Simulation summary

MgSO₄ [Pmn2₁], on the lattice of CdSO4 / DFT-r2SCAN / mean distance to the nearest neighbour: 1.589 Å / mean distance from the Mg site to its 6 nearest neighbours: 2.223 Å
SrCaZr₂O₆ [Imm2], on the lattice of SrCaTi2O6 / DFT-HSE06 / mean distance to the nearest neighbour: 2.041 Å / mean distance from the Zr site to its 6 nearest neighbours: 2.003 Å
LaTe2 [C2/m], +1.5% uniaxial strain along [100], other dimensions held / DFT-r2SCAN / mean distance to the nearest neighbour: 3.127 Å / shortest distance from Te to its first shell of neighbours: 2.858 Å / longest distance from Te to its first shell of neighbours: 3.387 Å
Ag2Bi2S3Se [C2], on the lattice of Ag2Tl2S3Se / DFT-r2SCAN / mean distance to the nearest neighbour: 2.530 Å / mean distance from the Bi site to its 4 nearest neighbours: 2.714 Å